compound & case & method & remark & result \\
\hline
SiO$_{2}$ (amorphous, OH surface density 4.1/nm²) & etch step (*O)2Si(OH)2 + H2O(g) + H2O(g) → (*O)Si(OH)3 + *OH + H2O(g) (H2O breaking the Si-O back bond, with a second H2O as the proton's relay; once the site has reacted with 1 H2O), at the Si that starts bonded to O at 1.62, O at 1.63, O at 1.63 and O at 1.64 Å, whose 1.63 Å bond breaks, 1.45 nm² cell & rev-vdW-DF2//r2SCAN+rVV10 & not checked against measurements; one patch of a glass that a learned potential made; one site of one small amorphous model; the surface is metastable, as it has a lower form & pre-reaction coadsorption energy of the two molecules (negative values indicate binding) -1.34 eV; overall reaction energy (isolated reactants to isolated products) -0.39 eV; ΔE$_{rxn}$ (separated reactants → separated products, best site found) -0.55 eV; energy of reaction from infinitely separated reactants to surface-bound products prior to desorption -0.93 eV; desorption energy of the gas-phase product 0.54 eV \\
NH$_{2}$/NH-terminated a-Si$_{3}$N$_{4}$ (4.3 NH$_{2}$ nm⁻², 4.3 NH nm⁻²) & etch step (*N)3Si(NH2) + HF(g) + H2O(g) → (*N)3SiF + H2O(g) + NH3(g) (HF replacing NH2, with H2O as the proton's relay), at the Si that starts bonded to N at 1.72, N at 1.75, N at 1.77 and N at 1.77 Å, whose 1.72 Å bond breaks, 1.16 nm² cell & HSE06-D3(BJ)//r2SCAN+rVV10 & not checked against measurements; one patch of a glass that a learned potential made; one site of one small amorphous model; the surface is metastable, as it has a lower form & pre-reaction coadsorption energy of the two molecules (negative values indicate binding) -1.60 eV \\
H-covered Si(110) with one adatom bound to each topmost Si & etch step (*Si)(*SiH)2SiF + HF(g) + HF(g) → (*Si)(*SiH)SiF2 + *SiH2 + HF(g) (HF breaking the Si-Si chain bond, with a second HF as the proton's relay), 1.25 nm² cell & HSE06-D3(BJ)//r2SCAN+rVV10 with a CCSD(T) cluster correction & not checked against measurements & pre-reaction coadsorption energy of the two molecules (negative values indicate binding) -0.60 eV; overall reaction energy (isolated reactants to isolated products) -0.34 eV; energy of reaction from infinitely separated reactants to surface-bound products prior to desorption -0.56 eV; desorption energy of the gas-phase product 0.22 eV \\